Calculated properties

crystal; symmetry; case; method; result
SnGaCo; Ima2, orthorhombic; -; r2SCAN; "theoretical density 8.576 g/cm3; average distance from each atom to its closest neighbor 2.566 Å; cell parameter a 5.222 Å; b-axis length 6.062 Å; lattice parameter c 6.052 Å; average distance from Sn to its 15 nearest neighbors 3.019 Å"
(010)-oriented Al₂AuTi₃ surface; Cmmm, orthorhombic; 5.9 Å film; SevenNet-l3i5 (machine-learned potential); surface energy per unit area 1.4 J/m^2
Pd₅PtLa₂; Pbam, orthorhombic; Zn_Pt center, 1 in 4; BEEF-vdW; density of states N(E) averaged over approximately EF ± 0.4 eV 0.217 states/eV per atom
dinickel boride (Ni₂B); Fm3̄m, cubic; (311) slab, 8.7 Å film; r2SCAN; "average distance from each atom to its closest neighbor 1.986 Å; separation of the film's two opposite outermost atomic planes 7.585 Å; minimum nearest-neighbour distance 1.912 Å"